Calculated properties

We ran r²SCAN+rVV10 on HfCl₄ on F-functionalized α-cristobalite SiO₂(101) (4.9 F per nm²) (adsorbed without dissociation, 0.61/nm²) (remark: not checked against measurements) and found that its adsorption energy (negative if bound) is -0.45 eV.